| Formula | System | Theory | Remark | s-like net spin within the atom's PAW radius [electrons] |
|---|---|---|---|---|
| low-density a-InGaZnO$_4$ (ρ = 5.53 g/cm³) | H atom (neighbours In at 2.11 Å (which has 5 O); nearest O at 1.98 and 2.65 Å) at interstitial H (charge 0; as H on metal; nearest metals In at 2.1 Å, In at 2.7 Å, In at 2.8 Å, Zn at 3.0 Å and In at 3.4 Å) | HSE06 on r2SCAN geometries | a learned potential made the glass; this form is never the stable one in HSE06 | 0.256 |